DFT results

Within DFT (r2SCAN), ScIr₂PdB (No. 123) is found to have a DOS at the Fermi level of 0.13 per eV per atom.
SrCu2CdF8 (I-4) was studied in DFT (r2SCAN), where its effective mass of electrons in the (001) plane equals 10 mₑ.
Within DFT (r2SCAN), LiPrSn (P63mc) is found to have a mean atoms-in-molecules (AIM) charge on Li of 0.84 e, a mean atoms-in-molecules (AIM) charge on Pr of 1.38 e and a mean atoms-in-molecules (AIM) charge on Sn of -2.22 e.
Na3Li2TcO6 (C2/m) was studied in r2SCAN + spin-orbit coupling, where its spin-splitting energy ΔE (VB) equals 0.00 meV, its linear spin-splitting coefficient for holes equals 0.00 eV Å, its spin splitting of the conduction band equals 0.00 meV and its CB spin-splitting coefficient α equals 0.00 eV Å.
Na2UB2O7 (C2/c) was studied in DFT (r2SCAN), where its per-atom electron population of the occupied U(6d) states equals 1.7, its centre of gravity of the occupied U 6d states with respect to the top of the valence band equals -3.56 eV, its per-atom electron population of the occupied U(5f) states equals 2.5, its centre of gravity of the occupied U 5f states with respect to the top of the valence band equals -1.87 eV, its per-atom electron population of the occupied B(2p) states equals 1.0 and its centre of gravity of the occupied B 2p states with respect to the top of the valence band equals -4.58 eV.
Within r2SCAN+U, KHgUBr₆ (No. 163) is found to have a formation energy per atom of -1.35 eV/atom.
Within r2SCAN shifted to the HSE06 gap, K₃BS₃O₁₂ (No. 73) is found to have a photon energy hν at the 1 per micron onset of direct absorption of 8.68 eV, a theoretical offset of the absorption onset above the band gap of 1.38 eV, a photon energy hν at the 10 per micron onset of direct absorption of 9.51 eV, a 589 nm absorption coefficient due to k-conserving transitions of 0.00 per μm and a theoretical maximum power conversion efficiency of a 0.5 μm thick solar cell from direct absorption of 0.0 %.
Ca₃GaAs₃ (No. 176) was studied in r2SCAN+rVV10, where its modulus of rigidity equals 24.7 GPa, its modulus of elasticity equals 62.1 GPa, its Poisson ratio equals 0.26, its crystal density equals 3.57 g/cm³, its bulk modulus B equals 43.0 GPa and its elastic anisotropy (universal index) equals 0.38. In experiments on Ca3GaAs3 (orthorhombic, Pnma), the density is 4.02 g/cm³ (calculated from X-ray cell).